Simulation summary

| Compound | Symmetry | Theory | Remark | Formation energy [eV/atom] |
|---|---|---|---|---|
| KBaSb | No. 194 | HSE06 | - | -0.8 |
| LaIrPt | No. 74 | r²SCAN | - | -1.0 |
| Mg3Zr2TiPd6 | No. 71 | HSE06 | - | -0.8 |
| Ni3CuAl4 | No. 123 | LDA | doubtful: it includes the strain energy of another functional's geometry | -0.6 |
| InGa2Al2Sb5 | No. 119 | BLYP+D3(BJ) | doubtful: it includes the strain energy of another functional's geometry | -0.1 |
| NiAuAg2 | No. 160 | OFR2 | doubtful: it includes the strain energy of another functional's geometry | 0.1 |
| Ti4CuZn | No. 123 | HSE06 | doubtful: it includes the strain energy of another functional's geometry | -0.1 |
| Ir3ZnGa2 | P4/mmm | r²SCAN | - | -0.4 |